compound & case & functional & remark & result \\
\hline
C migration along the fcc Cu Σ11 (113)[1-10] symmetric tilt GB & - & DFT-r2SCAN & this method missed its lab check & migration activation energy E_m of the C interstitial along [1-10] 1.34 eV; migration activation energy E_m of the C interstitial along [33-2] 1.42 eV \\
C diffusion along the coincidence interface of Cu(111) with two sheets of 2H-MoS2 & matched at 19:12 surface cells, rotated by 6.6°, MoS2 strained by -0.2% and -0.2% & RPBE+D4 & the same calculation in r2SCAN missed its lab check; an idealized interface & migration activation energy E_m of the C interstitial along [-101] 0.94 eV; migration activation energy E_m of the C interstitial along [1-21] 0.94 eV \\
C transport along the symmetric Σ13 (431)[-111] tilt grain boundary in bcc Mo & - & DFT-r2SCAN & this method missed its lab check & migration activation energy E_m of the C interstitial along [-111] 0.63 eV; migration activation energy E_m of the C interstitial along [2-57] 1.71 eV \\